With LC-ωPBE-D3(BJ)/SMD//B3LYP-D4, we obtain for the aqueous cleavage of the Si-O bond of Si(OSiH3)F2-OSiH3 (a cluster model of SiO2) by water (helped by ethylenediamine) (3 further explicit waters, etchant at 1 mol/L, an alternative to the lowest path found, associative path) (remark: this method missed its lab check) a Gibbs energy of activation at 25 °C taken as the largest increase from the reactants or any preceding minimum of 47.7 kJ/mol.

With ωB97M-V/SMD//B3LYP-D4, we obtain for the aqueous cleavage of the Si-O bond of Si(OSiH3)2F-OSiH3 (a cluster model of SiO2) by H3PO4 (3 further explicit waters, etchant at 1 mol/L, an alternative to the lowest path found, associative path) (remark: this method missed its lab check) a Gibbs energy of activation at 25 °C taken as the largest increase from the reactants or any preceding minimum of 68.3 kJ/mol.